Formula & Space group & Case & Theory & Remark & Result \\
\hline
triclinic NiO$_{10}$Se$_2$V$_2$ & P$\bar{1}$ & - & DFT-PBEsol & - & maximum local spin moment 1.479 μB \\
orthorhombic AsNbRh & Pnma & - & DFT-r2SCAN & - & bulk modulus 216 GPa \\
hexagonal In$_3$Zr$_5$ & P6$_3$/mcm & - & DFT (LDA) & - & density of states within about 0.4 eV of the Fermi energy 1.062 states/eV per atom \\
triclinic AlIn$_6$PSb$_6$ & P1 & mercury-on-indium substitution (HgIn) (site 3 of 3), 1 out of 12 & DFT-PBEsol & - & substitutional energy 0.7 eV \\
rhombohedral InN$_8$Sc$_3$Y$_4$ & R3m & neutral scandium vacancy (VSc) (site 3 of 3), periodic cell with 48 atoms & DFT-HSE06 & doubtful: the moment doesn't fit the electron count, so bands are partly filled on this k-mesh & calculated largest gap near E$_F$ 0.947 eV; calculated energy gap between occupied and unoccupied states 0.000 eV; total spin moment m$_s$ of the cell 2.555 μB; maximum local spin moment 0.425 μB \\
hexagonal AsHf$_6$MnP & P$\bar{6}$ & - & DFT-r2SCAN & doubtful: it includes the strain energy of another functional's geometry & formation enthalpy -0.7 eV per atom \\
In5AlP4As2 & P-4m2 & Sn substituting for In (next to 4 As), 1 in 20 & DFT-HSE06 & - & calculated largest gap near E$_F$ 0.991 eV; calculated energy gap between occupied and unoccupied states 0.000 eV \\
monoclinic Ge$_5$Si & C2 & neutral germanium vacancy (VGe) (site 2 of 6), 48-atom host supercell, Si-rich regime & PET-OMat-S (machine-learned potential) & - & defect formation energy 2.4 eV \\